First-principles data

low-density a-InGaZnO4 (ρ = 5.53 g/cm³), Zn atom (bonded to 4 O; 3.03 Å from the defect) at interstitial H (charge +1; as a hydroxyl; nearest metals Zn at 2.5 Å, Ga at 2.5 Å, Zn at 2.5 Å, Ga at 2.7 Å and Zn at 3.0 Å)
functional: r2SCAN meta-GGA
remark: not checked against measurements; a learned potential made the glass; without the cell's charged background, about 0.2 eV higher per unit of positive charge; with the core hole its sign may differ
initial-state chemical shift of the Zn 1s binding energy from its mean in the defect-free film: 0.15 eV
defect-induced initial-state shift in the Zn 1s binding energy of the same atom: 0.19 eV